[r2SCAN meta-GGA] wolfram (W) (Pm-3n), P in an interstitial position (P(i)), energetically preferred site, P with 5 neighboring W: smallest ħω of the three localized P modes in a rigid host lattice = 54 meV, intermediate ħω of the three localized P modes in a rigid host lattice = 54 meV, highest vibrational mode energy ħω of P (host atoms fixed) = 64 meV
[r2SCAN meta-GGA] niobium disilicide (NbSi2) (P6222), P interstitial migration, kick-out path (P onto the Si site, Si ejected), highest saddle for diffusion in 3D, P bonded to 4 Si and 4 Nb, with off-lattice host Si: lower vibrational energy ħω of P perpendicular to the migration path (host atoms fixed) = 42 meV, upper local-mode energy ħω_⊥ of phosphorus transverse to the path (frozen host) = 48 meV